CoNiIn12 (space group I4/mmm), (110)-plane biaxial strain: +0.75% | r2SCAN | out-of-plane strain normal to (110): -0.601 %
ordered Sn0.2Ge0.8Se0.6Te0.4 (space group I4mm), (110)-plane biaxial strain: +2% | r2SCAN | out-of-plane strain normal to (110): -0.144 %
Zr4N2O5 (space group I4cm), -2% biaxial strain in the (110) plane | r2SCAN | out-of-plane strain normal to (110): 1.697 %
rutile MoO2 (space group P42/mnm), -1.5% biaxial strain in the (110) plane | r2SCAN | out-of-plane strain normal to (110): 0.746 %